Computed values

Sr6PbGeO2 (Cmcm)
functional: DFT (r2SCAN)
volume: 26.6 Å³/atom

monoclinic SnAl2Se2S2 (#15)
functional: DFT-PBEsol
net moment: 0.00 μB/atom

chalcopyrite SnMnAs2
functional: DFT (r2SCAN)
largest atomic moment: 4.12 μB
magnetisation: 0.00 T
lead of parallel spins over the best other order: -96 meV per magnetic atom

rhombohedral Ti2B2C (#166), (01-15) slab
functional: DFT (r2SCAN)
surface energy: 2.58 J/m2

Li3Ni2Zn8 (I-43m), (110) surface
functional: DFT (r2SCAN)
adsorption energy of whole H2O in r2SCAN: -0.69 eV

tetragonal PaGdO4 (#141)
functional: DFT (r2SCAN)
shear modulus: 83 GPa
Young's modulus: 221 GPa

tetragonal TiAlLaBaO6 (#99)
functional: DFT (r2SCAN)
energy of formation: -3.48 eV/atom

Ni2GeO4 (Imma)
functional: r2SCAN+U
net moment: 0.00 μB/atom

tetragonal ZnIr5Mg2B2 (#127)
functional: DFT (r2SCAN)
calculated band gap: 0.00 eV

hexagonal Pt3U, (10-13) slab
functional: DFT-PBEsol
work function: 4.10 eV

tetragonal InW4Ta12Se7 (#99)
functional: r2SCAN+rVV10
bulk modulus: 110 GPa

ZnBeSe2 (Pmn21)
functional: hybrid DFT (HSE06)
calculated least direct gap: 3.38 eV
calculated band gap with spin-orbit coupling: 3.30 eV